Simulation summary

compound & space group & functional & optical reflectivity R at 450 nm [%] & optical reflectivity R at 550 nm [%] & optical reflectivity R at 633 nm [%] & optical reflectivity R at 650 nm [%] \\
\hline
SrPd$_4$SbAs$_2$ & P4/mmm & DFT-r2SCAN & 37 & 46 & 48 & 49 \\
Ti$_2$RhIr & Cmcm & DFT-r2SCAN & 54 & 52 & 53 & 54 \\
Nb$_6$Ru$_5$Pt & C2/m & DFT-r2SCAN & 61 & 62 & 62 & 62 \\
Sr$_3$Rh$_4$As$_4$ & I$\bar{4}$3m & DFT-r2SCAN & 39 & 44 & 50 & 51 \\
CaLaB$_{12}$ & Fm$\bar{3}$m & DFT-r2SCAN & 30 & 28 & 18 & 17 \\
ordered YGe$_{0.25}$Si$_{0.75}$ & Pmm2 & DFT-r2SCAN & 45 & 40 & 42 & 42 \\
YSc$_2$Pt & Immm & DFT-r2SCAN & 50 & 54 & 55 & 55 \\
MgNi$_5$Al$_4$ & P4/mmm & DFT-r2SCAN & 49 & 39 & 42 & 45 \\
Ti$_3$Rh$_2$IrGa$_3$ & P$\bar{6}$2m & DFT-r2SCAN & 53 & 58 & 54 & 54 \\
Y$_3$Ni$_3$Cu & Cmcm & DFT-r2SCAN & 57 & 55 & 55 & 55 \\
Sc$_2$MgGaC & P4/mmm & DFT-r2SCAN & 42 & 39 & 45 & 46 \\
Y2Pt3Si2 & Pbam & DFT-r2SCAN & 46 & 48 & 50 & 49 \\
Sc$_2$CoRh & P4/mmm & DFT-r2SCAN & 43 & 45 & 51 & 52 \\
CaLaNiPd & Amm2 & DFT-r2SCAN & 51 & 53 & 51 & 50 \\
La$_2$NiZn$_3$Ge$_4$ & P$\bar{4}$m2 & DFT-r2SCAN & 50 & 58 & 60 & 61 \\
La$_2$MgPd$_3$Si$_4$ & P$\bar{4}$m2 & DFT-r2SCAN & 43 & 47 & 51 & 50 \\
LaCuAsO & P4/nmm & DFT-r2SCAN & 28 & 28 & 22 & 21 \\
Ba2Pd6CuSb & C2/m & DFT-r2SCAN & 51 & 54 & 51 & 51 \\
Ba2Pd2Ga3 & C2/m & DFT-r2SCAN & 46 & 52 & 50 & 50 \\
VRuIr & Cmcm & DFT-r2SCAN & 66 & 64 & 62 & 62 \\
SnTe$_2$ & P2$_1$/m & r2SCAN+rVV10 & 53 & 54 & 57 & 58 \\
Au$_3$SbTe & R3m & r2SCAN+rVV10 & 42 & 47 & 46 & 45 \\
BaAu$_4$In$_3$ & P4/mmm & DFT-r2SCAN & 75 & 74 & 75 & 76 \\
Sr$_2$PdIn$_2$ & C2/m & DFT-r2SCAN & 52 & 61 & 63 & 62 \\
Li$_2$Pd$_3$B & P4$_3$32 & DFT-r2SCAN & 56 & 55 & 53 & 53 \\
La$_4$As$_3$Se & Pmmm & r2SCAN+rVV10 & 30 & 31 & 31 & 31 \\
Ni2IrCu & Cmmm & DFT-r2SCAN & 64 & 68 & 70 & 70 \\
Y$_2$MgCu$_2$ & Immm & DFT-r2SCAN & 49 & 62 & 67 & 68 \\
Ta10Nb & C2/m & DFT-r2SCAN & 42 & 35 & 54 & 60 \\
Ca5Sn3 & I4/mcm & DFT-r2SCAN & 52 & 57 & 52 & 51 \\
CaCuAl & Pnma & DFT-r2SCAN & 66 & 63 & 63 & 64 \\
RbKAu2Te2 & P-3m1 & r2SCAN+rVV10 & 25 & 23 & 23 & 23 \\